Crystal & Space group & Case & Method & Remark & Result \\
\hline
InCu$_2$LaO$_4$(11-20) & P-3m1 & 3.6 Å thick film & PBEsol & - & electron affinity (EA) 3.18 eV \\
Co$_2$IrCr & Cmcm & - & PBEsol & - & electronic density of states near the Fermi level (within about 0.4 eV) 1.066 states/eV per atom; spin polarization P close to the Fermi level 0.01 %; maximum local spin moment 0.406 Bohr magnetons \\
Sc6Zr2O & C2/m & (100) surface, 5.8 Å film & SevenNet-0 (machine-learned potential) & - & E$_{surf}$ 1.18 J m-2 \\
SnZnMg & Cmc2$_1$ & Ga incorporated on the Zn sublattice, on 1 of 8 sublattice sites & HSE06 & - & substitutional energy 0.21 eV \\
Bi$_2$Sc$_2$La$_2$P(100) & I4/mmm & 4.8 Å thick film & r²SCAN & - & E$_{surf}$ 0.79 J m-2 \\
NiPd$_4$Co$_3$ & P-6m2 & - & HSE06 & - & electronic density of states near the Fermi level (within about 0.4 eV) 0.428 states/eV per atom; spin polarization P close to the Fermi level -47.31 %; maximum local spin moment 2.376 Bohr magnetons \\
Ta11Nb & C2/m & - & r2SCAN+SOC & - & electronic density of states near the Fermi level (within about 0.4 eV) 1.320 states/eV per atom \\
Cu$_3$Ba$_2$O$_4$Br$_2$ & Fmmm & Sb incorporated on the Cu sublattice (site 1 of 2), on 1 of 9 sublattice sites & PBEsol & doubtful & substitutional energy -1.79 eV \\
Ni$_3$Sb$_2$As$_2$(010) & P2$_1$/c & 15.9 Å thick film & r²SCAN & - & average nearest-neighbor distance ⟨d$_{NN}$⟩ 2.378 angstrom; slab thickness between the outermost nuclei 14.69 angstrom; minimum atomic pair distance r$_{min}$ 2.267 angstrom \\
AlCoIrHf(110) & F-43m & 4.3 Å thick film & r²SCAN & - & net magnetization 0.14 Bohr magnetons per atom \\
Zn$_2$Pb$_3$S$_5$(010) & C2/m & 6.1 Å thick film & HSE06 & - & E$_{surf}$ 0.37 J m-2 \\
Ir$_2$FeCr & Pmm2 & neutral interstitial C, simulation box of 32 atoms & PBEsol & doubtful & total magnetic moment per cell 0.083 Bohr magnetons; maximum local spin moment 1.098 Bohr magnetons \\
1T-PtS2 & P-3m1 & V substituting for Pt, 16.7% V & PBEsol+DMFT & - & max. long-lived d moment (PM state) 2.542 Bohr magnetons; largest equal-time local magnetic moment of any d shell 2.885 Bohr magnetons \\
Cu$_4$Pt$_7$ & P-1 & neutral vacant Cu site (site 1 of 2), simulation box of 33 atoms & r²SCAN & - & electronic density of states near the Fermi level (within about 0.4 eV) 0.879 states/eV per atom \\
(001) InSeO3F surface & P-1 & 6.5 Å film & r²SCAN & doubtful: it includes the strain energy of another functional's geometry & E$_{surf}$ 0.34 J m-2 \\
SnGe$_3$S$_2$Se$_2$(11-20) & R3m & 5.9 Å thick film & HSE06 & - & calculated band gap 0.85 eV \\